[DFT-r2SCAN] Np2Se5 in No. 137, (001) surface plane, terminated by 2 Se, with Np beneath: E_vac − E_F = 4.75 eV
[DFT-r2SCAN] A15 niobium-germanium, (211) surface plane, Nb-terminated, with NbGe beneath: E_vac − E_F = 3.79 eV
[DFT-r2SCAN] PtRh3Y2 in No. 166, (10-11) surface plane, Rh-terminated, with Y beneath: E_vac − E_F = 3.31 eV
[DFT-r2SCAN] Co2NiV in No. 166, (10-11) surface plane, terminated by 2 Ni, with 2 Co beneath: E_vac − E_F = 4.76 eV
[DFT-r2SCAN] Fe14GaMn in No. 65, (010) surface plane, MnFe6Ga-terminated, with 8 Fe beneath: E_vac − E_F = 4.67 eV
[DFT-r2SCAN] Mn11Pd21 in No. 123, (100) surface plane, Mn2Pd6-terminated, with Mn4Pd4 beneath: E_vac − E_F = 4.54 eV
[DFT-r2SCAN] B6Ho2Re in No. 55, (100) surface plane, B-terminated, with a half-occupied layer of B and Ho beneath: E_vac − E_F = 4.05 eV
[DFT-r2SCAN] Al20V2Y in No. 227, (110) surface plane, terminated by 5 Al, with 2 Al beneath: E_vac − E_F = 4.09 eV
[DFT-r2SCAN] NiPd5 in No. 123, (100) surface plane, NiPd2-terminated, with 3 Pd beneath: E_vac − E_F = 4.52 eV
[DFT-r2SCAN] Pd3B in P6322, (0001) surface, ending in half a plane of B over 3 Pd: E_vac − E_F = 4.76 eV
[DFT-r2SCAN] Al2W in No. 181, (0001) surface plane, Al2W-terminated, with Al2W beneath: E_vac − E_F = 4.42 eV
[DFT-r2SCAN] Ca3Au2Ga4 in C2/m, (100) surface, ending in Ca over Au: E_vac − E_F = 2.27 eV